Calculations on 1T-hafnium disulphide (+0.75% equibiaxial strain in (0001)) with LDA yield an average volume per atom of 21.1 Å3/atom.